OsAl (Pm-3m), dissolved Hf, rich limits set by the pure elements or spontaneous vacancies, ignoring other compounds; RPBE on r²SCAN geometries (remark: the same calculation in r2SCAN missed its lab check; this route is in doubt); equilibrium activation energy Q for diffusion via Os vacancies in the Os-rich limit, measured from its lowest-energy site 5.13 eV; equilibrium activation energy for diffusion by the Os vacancy mechanism, relative to its most stable site (Al-rich limit) 3.22 eV